Calculated properties

Q: What does HSE06 give for Cl_O-La_Al in α-Al2O3 (R-3c, rhombohedral) (charge 0, spin 1/2, about C1 symmetry, nucleus: Cl with 3 Al at 2.13 to 2.25 Å and 1 La at 2.61 Å, part of the defect, 2.61 Å from the atom with the most spin) (remark: this charge is never the stable one; the isotropic part lacks core polarization; in a test radical the isotropic part was over 25% off the all-electron value)?
A: The smallest-magnitude principal value of the ³⁵Cl hyperfine tensor is -1.10 MHz, the chlorine-35 hyperfine interaction principal value of second-largest magnitude is -1.93 MHz and the largest-magnitude principal value of the ³⁵Cl hyperfine tensor is -3.43 MHz.